Within PET-MAD-S 1.6+D3(BJ) (machine-learned potential), Bi substituting for S (site 2 of 2) in 4H-SnS2 in P63mc (1 in 16) is found to have a substitution energy of 2.28 eV. A C dopant on a N site in monoclinic Ga4NP2As in Pm (1/4 substitution) was studied in PET-OMAD-S (machine-learned potential), where its substitution energy equals 1.81 eV. Within vdW-DF2, an Al dopant on a Si site (site 2 of 2) in monoclinic Mg3Y2Si3N8 in Pm (1/6 substitution) (remark: doubtful: it includes the strain energy of another functional's geometry) is found to have a substitution energy of 0.10 eV. Within SevenNet-0 (machine-learned potential), Pb substituting for Al in Al2AsSb in I-42d (1 in 20) is found to have a substitution energy of 1.04 eV. Within r²SCAN+rVV10, Cl substituting for C in rhombohedral graphite (C) in R-3m (1 in 50) (remark: doubtful: a reported test of magnetic order or of stability may not show what is said of it) is found to have a substitution energy of 8.41 eV. A Zn dopant on a Ca site in fluorite calcium difluoride (1/8 substitution) was studied in mBEEF (remark: doubtful: it includes the strain energy of another functional's geometry), where its substitution energy equals 5.87 eV. Within r²SCAN+rVV10, a P dopant on a N site (next to 6 Hf) in rhombohedral Hf3ZrCN2 in R3m (1/8 substitution) is found to have a substitution energy of 2.59 eV. A Sb dopant on a vanadium site in D022 VPt3 in I4/mmm (1/8 substitution) was studied in PET-OMat-S (machine-learned potential), where its substitution energy equals 1.36 eV. An As dopant on a Pt site in A15 Mo3Pt in Pm-3n (1/8 substitution) was studied in DFT (r2SCAN), where its substitution energy equals 0.02 eV. Within DFT (PBEsol), an Al dopant on a Nb site in scheelite lanthanum orthoniobate (1/8 substitution) is found to have a substitution energy of 5.31 eV. Within SevenNet-0 (machine-learned potential), a Sr dopant on a Ca site (next to 4 Ca and 12 Pt) in monoclinic Ca3LaPt8 in Cm (1/9 substitution) is found to have a substitution energy of 0.26 eV. Within r²SCAN+rVV10, a W dopant on a Nb site in L21 NbCo2Al (1/8 substitution) (remark: doubtful: it includes the strain energy of another functional's geometry) is found to have a substitution energy of 0.79 eV. Within MACE-MPA-0 (machine-learned potential), a Sn dopant on a P site in orthorhombic RbPS3 in Immm (1/8 substitution) is found to have a substitution energy of 0.64 eV. Within hybrid DFT (HSE06), Br substituting for N in wurtzite AlN in P63mc (1 in 36) is found to have a substitution energy of 9.98 eV. Within r²SCAN+SOC, a Pb dopant on a Mg site in tetragonal ordered SrMgSi0.5Ge0.5 in P4mm (1/8 substitution) (remark: doubtful: it includes the strain energy of another functional's geometry) is found to have a substitution energy of 1.36 eV. Within PET-OMAD-S (machine-learned potential), a Cd dopant on an Al site (site 3 of 3) in tetragonal In2Al5Sb7 in I-4m2 (1/10 substitution) is found to have a substitution energy of 0.60 eV.